Computed values

Formula & Space group & Method & Magnetic anisotropy constant [MJ/m³] & Magnetic anisotropy energy [meV per magnetic atom] \\
\hline
Ti6MnGa2 & P-62m & r²SCAN+SOC & -0.047 & -0.042 \\